First-principles data

W on Ga's site near the interface of amorphous Al2O3 on amorphous InGa3Zn2O8, 6.3 Å into the amorphous InGa3Zn2O8 from interface 1 | HSE06 hybrid DFT (remark: one site in one model; shallow levels aren't counted; includes a wider rearrangement of the stack) | preferred charge state for a Fermi level at the valence band top of amorphous InGa3Zn2O8: 3 e | thermodynamically stable charge state for EF at the a-InGa3Zn2O8 CBM: 2 e
an O vacancy with added H near the interface of amorphous HfO2 on amorphous InGa3Zn2O8, 0.7 Å into the amorphous InGa3Zn2O8 from interface 2 | HISS (remark: one site in one model; shallow levels aren't counted; the passivant doesn't stay bonded at the defect; a nearby site is lower; a lower state of another sort isn't counted; includes a wider rearrangement of the stack; its depth differs with its charge) | preferred charge state for a Fermi level at the valence band top of amorphous InGa3Zn2O8: 3 e | thermodynamically stable charge state for EF at the a-InGa3Zn2O8 CBM: 1 e